Simulation summary

HfNb2Te2 in I4/mmm | r2SCAN+rVV10 | 5d orbital population per Hf atom (occupied states) 3.0 | DOS-weighted average of E − EF over occupied Hf 5d states -1.95 eV | 4d orbital population per Nb atom (occupied states) 4.4 | DOS-weighted average of E − EF over occupied Nb 4d states -2.29 eV | 5s orbital population per Te atom (occupied states) 1.7 | DOS-weighted average of E − EF over occupied Te 5s states -12.28 eV
Y5RuPt2 in Pbam | r2SCAN | cell volume per atom 24.4 A^3/atom